At the DFT (r2SCAN) level, (H3O)BeAsO4 (P1) shows an E_f of -1.50 eV/atom. According to r2SCAN+U, CoRh(BO3)2 (R-3) (spin polarization neglected) has an E_f of -1.87 eV/atom. According to DFT (r2SCAN), SmRh2Ge2 (I4/mmm) has an E_f of -0.97 eV/atom. At the r2SCAN+rVV10 level, NdPbSb3 (Aem2) shows an E_f of -0.56 eV/atom.